Computed values

Calculations on VNbO₄ (P2/c) with r²SCAN+U yield a bulk over shear modulus of 2.65, a longitudinal sound speed of 7.77 km/s, a transverse sound speed of 3.90 km/s, a mean sound speed of 4.37 km/s, a Debye temperature of 586 K and a minimum lattice thermal conductivity of 1.8 W/(m K).